Computed values

Compound & Case & Functional & Remark & Atoms-in-molecules (AIM) charge on O in the ground state [e] \\
\hline
CH$_{3}$–Si(111) with 100% coverage of the atop sites & O atom (in HO2Ru; bonded to Ru) of reacted RuO4 (split into HORu (with H from the slab, on C) and 3 × O (on Si)), adsorbed at a surface density of 0.87 × 10¹⁴ per cm² & r2SCAN on r2SCAN+rVV10 geometries & other products may be lower & -0.70 \\